First-principles data

the reaction Ir(MeCp)(chd)* → Ir(chd)* + (MeCp)* on Ir(111) precovered with 7.4 O per nm² (1.61 nm² cell, chd: 1,3-cyclohexadiene) was studied in rev-vdW-DF2 (remark: this method missed its lab check on clean surfaces' barriers; an adsorbed state may be short-lived; the path may rise further; only an estimate, as no saddle converged), where its activation energy from the adsorbed reactant equals 0.96 eV.